With r2SCAN with HSE06 band edges, we obtain for a substitutional sulfur impurity at the oxygen site in baddeleyite (ZrO$_2$) (4e Wyckoff site with mixed coordination by zirconium (3) and oxygen (1), ⟨d⟩ = 2.21 Å over all neighbours) (remark: an unsure finite-size correction; the host's gap may be too narrow) a (+6/+4) level relative to the valence band maximum of 1.23 eV, a (+6/+4) level's depth below the conduction band minimum of 3.98 eV, a (+4/+2) level relative to the valence band maximum of 1.49 eV and a (+4/+2) level's depth below the conduction band minimum of 3.72 eV.